compound, symmetry, system, method, electron affinity χ [eV]
cubic Cs2MnBr6, #225, "(110) face, 11.2 Å film", DFT-PBEsol, 5.47